Simulation summary

- gaseous ZnH(tBu), name: (tert-butyl)hydridozinc: r2SCAN-D4//ωB97X-D3(BJ) (remark: not checked against measurements; the ion is at best metastable) adiabatic electron affinity -0.17 eV, vertical detachment energy of the anion 0.48 eV
- the reaction HCN* → CN* + H* on Si-terminated C54-TiSi2(111): rev-vdW-DF2 (remark: not checked against measurements; the surface itself rearranges) surface reaction energy ΔE, each adsorbate in its own cell 0.56 eV